r2SCAN+rVV10 run on MgCdSn2As4 (I-4) finished: Mg–As nearest-neighbor distance = 2.61 Å, Sn–As nearest-neighbor distance = 2.61 Å, Cd–As nearest-neighbor distance = 2.65 Å
r2SCAN+rVV10 run on CsMg(NH)(NH2) (Pnma) finished: N–H nearest-neighbor distance = 1.02 Å, Mg–N nearest-neighbor distance = 2.09 Å, Cs–N nearest-neighbor distance = 3.19 Å
DFT (r2SCAN) run on rock-salt lutetium monosulfide (Fm-3m) finished: Lu–S nearest-neighbor distance = 2.68 Å
DFT (r2SCAN) run on CuGaTeS (I212121) finished: Cu–S nearest-neighbor distance = 2.33 Å, Ga–S nearest-neighbor distance = 2.36 Å, Cu–Te nearest-neighbor distance = 2.57 Å
r2SCAN+rVV10 run on Cd3PCl3 (P-3m1) finished: Cd–P nearest-neighbor distance = 2.44 Å, Cd–Cl nearest-neighbor distance = 2.61 Å
DFT (r2SCAN) run on P2Te2O9 (Cc) finished: P–O nearest-neighbor distance = 1.53 Å, Te–O nearest-neighbor distance = 1.91 Å
r2SCAN+rVV10 run on Rb2NpO2Br4 (C2/m) finished: Np–O nearest-neighbor distance = 1.76 Å, Np–Br nearest-neighbor distance = 2.81 Å, Rb–O nearest-neighbor distance = 3.21 Å
DFT (r2SCAN) run on Na2Zn(SeO4)2·2H2O (P-1) finished: H–O nearest-neighbor distance = 0.98 Å, Se–O nearest-neighbor distance = 1.63 Å, Zn–O nearest-neighbor distance = 2.02 Å, Na–O nearest-neighbor distance = 2.36 Å
DFT (r2SCAN) run on magnesium zinc tungsten nitride (MgZn2WN4) (I-42m) finished: W–N nearest-neighbor distance = 1.87 Å, Zn–N nearest-neighbor distance = 2.04 Å, Mg–N nearest-neighbor distance = 2.09 Å
r2SCAN+rVV10 run on rubidium platinum arsenide (Rb2PtAs2) (Cmcm) finished: closest As–As contact distance = 2.42 Å, Pt–As nearest-neighbor distance = 2.51 Å, Rb–Pt nearest-neighbor distance = 3.37 Å, Rb–As nearest-neighbor distance = 3.46 Å
r2SCAN+U+rVV10 run on Cs2CrCl4 (I4/mmm) finished: Cr–Cl nearest-neighbor distance = 2.43 Å, Cs–Cl nearest-neighbor distance = 3.46 Å
DFT (r2SCAN) run on LiZnAsO4·H2O (Pna21) finished: H–O nearest-neighbor distance = 0.97 Å, As–O nearest-neighbor distance = 1.68 Å, Li–O nearest-neighbor distance = 1.91 Å, Zn–O nearest-neighbor distance = 1.92 Å
DFT (r2SCAN) run on β-BaZn2As2 finished: Zn–As nearest-neighbor distance = 2.56 Å, Ba–As nearest-neighbor distance = 3.47 Å
DFT (r2SCAN) run on neodymium arsenate (I41/a) finished: As–O nearest-neighbor distance = 1.70 Å, Nd–O nearest-neighbor distance = 2.45 Å
DFT (r2SCAN) run on gallium titanium oxide (Ga2TiO5) (P21) finished: Ti–O nearest-neighbor distance = 1.82 Å, Ga–O nearest-neighbor distance = 1.88 Å
DFT (r2SCAN) run on samarium magnesium hydride (SmMg2H7) (P41212) finished: Mg–H nearest-neighbor distance = 1.91 Å, Sm–H nearest-neighbor distance = 2.27 Å
DFT (r2SCAN) run on Ca4SbPO (I4mm) finished: Ca–O nearest-neighbor distance = 2.29 Å, Ca–P nearest-neighbor distance = 2.89 Å, Ca–Sb nearest-neighbor distance = 3.15 Å
DFT (r2SCAN) run on barium oxide (P63/mmc) finished: Ba–O nearest-neighbor distance = 2.75 Å
DFT (r2SCAN) run on scandium rhenium oxide (Sc6ReO12) (R-3) finished: Re–O nearest-neighbor distance = 1.92 Å, Sc–O nearest-neighbor distance = 2.04 Å
r2SCAN+rVV10 run on CuPt-ordered In0.5Ga0.5As (R3m) finished: Ga–As nearest-neighbor distance = 2.44 Å, In–As nearest-neighbor distance = 2.58 Å
r2SCAN+rVV10 run on Bi2TeS2 (R3m) finished: Bi–S nearest-neighbor distance = 2.76 Å, Bi–Te nearest-neighbor distance = 3.00 Å
r2SCAN+rVV10 run on copper indium aluminum telluride (Cu2InAlTe4) (I-42m) finished: Cu–Te nearest-neighbor distance = 2.57 Å, Al–Te nearest-neighbor distance = 2.64 Å, In–Te nearest-neighbor distance = 2.81 Å
DFT (r2SCAN) run on copper titanium selenide (Cu4TiSe4) (I-42m) finished: Cu–Se nearest-neighbor distance = 2.41 Å, Ti–Se nearest-neighbor distance = 2.43 Å
r2SCAN+U run on BaCo2F6 (P-31m) finished: Co–F nearest-neighbor distance = 2.05 Å, Ba–F nearest-neighbor distance = 2.60 Å